gaseous Zr(OtBu)2 (name: bis(tert-butoxo)zirconium) was studied in binary-encounter-Bethe (BEB) theory on Hartree-Fock orbitals with an ωB97M-V threshold (remark: not checked against measurements; spin-contaminated), where its total electron-impact ionization cross section at 8 eV equals 1.50 Å², its total electron-impact ionization cross section at 10 eV equals 2.58 Å², its total electron-impact ionization cross section at 12 eV equals 3.42 Å² and its total electron-impact ionization cross section at 15 eV equals 5.55 Å².

an extra Co atom in amorphous TeO2 (mean over cells' lowest sites) was studied in HSE06 on r2SCAN geometries (remark: not checked against measurements; a learned potential made the glass; charge or spin leaves the guest in some cells; an electronic state is unsure), where its (0/-) CTL above the VBM equals 3.11 eV.

Within r2SCAN+rVV10, zb-Al$_{0.75}$Sc$_{0.25}$N:Mg,Hf with Mg on 8.33% and Hf on 8.33% of cation sites (stress-free, one quasi-random Al28Sc12Hf4Mg4N48 cell) (remark: not checked against measurements) is found to have a ΔE vs. wurtzite (B4) of 120.6 meV per formula unit.

Within r2SCAN+rVV10//rev-vdW-DF2, SiH3N(CH3)2 adsorbed on Ru/Si-terminated CsCl-type RuSi(110) precovered with 4.1 N(CH3)2 per nm² (0.97 nm² cell) (remark: the same calculation in rev-vdW-DF2 missed its lab check on clean surfaces; the surface itself rearranges; the layer rearranges into a higher form than its reference, and a lower one may exist; a pose with a barely broken bond is lower; an adsorbed state may be short-lived; it may split as it lands) is found to have an adsorption energy difference from the bare surface (positive if weaker) of 1.23 eV.